clean InP(110), surface In atom (bonded to 3 P, and to N of the adsorbate; 2.4 Å below the adsorbate-free surface's top heavy atom) beside reacted NF3 (split into N (on In and P), 2 × F (on P) and F (on In)), θ = 0.68 nm⁻² by PBEsol ΔSCF on r²SCAN+rVV10 geometries (remark: its lab check passed, but had no case like this; its calibration, in a metal, may not carry over; other products may be lower) -> In 3d5/2 core ionization energy (relative to the vacuum level of the surface with no adsorbate, calibrated using one experimental peak) 449.31 eV